Calculated properties

We ran r²SCAN+rVV10 on CaBi2 (C2/m) and found that its crystal density is 7.53 g/cm^3, its energy relative to the most stable decomposition products is 117 meV/atom, its atomisation energy per atom is 2.96 eV per atom and its electronic density of states at the Fermi level N(E_F) is 0.35 per eV per atom.
When Tl2Ru2O7 pyrochlore is calculated with r²SCAN, the crystal density is 9.00 g/cm^3, the energy relative to the most stable decomposition products is -6 meV/atom and the atomisation energy per atom is 4.37 eV per atom.
We ran r²SCAN on ScSbO4 (Cmmm) and found that its crystal density is 5.38 g/cm^3, its energy relative to the most stable decomposition products is -83 meV/atom and its atomisation energy per atom is 5.54 eV per atom.
We ran r²SCAN on cubic Zr26NbP27 (Fm-3m, #225) and found that its crystal density is 5.50 g/cm^3, its energy relative to the most stable decomposition products is 60 meV/atom, its atomisation energy per atom is 6.03 eV per atom and its electronic density of states at the Fermi level N(E_F) is 0.41 per eV per atom.
When orthorhombic Pt5ZnAl2 (Cmmm, #65) is calculated with r²SCAN+rVV10, the crystal density is 15.85 g/cm^3, the energy relative to the most stable decomposition products is 3 meV/atom, the atomisation energy per atom is 5.80 eV per atom and the electronic density of states at the Fermi level N(E_F) is 0.14 per eV per atom.
We ran r²SCAN on monoclinic SrZrSi2O7 (P2_1/c, #14) and found that its crystal density is 3.91 g/cm^3, its energy relative to the most stable decomposition products is 9 meV/atom and its atomisation energy per atom is 6.68 eV per atom.
When tetragonal MgZnSi2P4 (I-4, #82) is calculated with r²SCAN, the crystal density is 2.81 g/cm^3, the energy relative to the most stable decomposition products is 16 meV/atom and the atomisation energy per atom is 3.71 eV per atom.
We ran r²SCAN on orthorhombic BaAg3Al2 (Cmcm, #63) and found that its crystal density is 6.37 g/cm^3, its energy relative to the most stable decomposition products is -15 meV/atom, its atomisation energy per atom is 3.26 eV per atom and its electronic density of states at the Fermi level N(E_F) is 0.45 per eV per atom.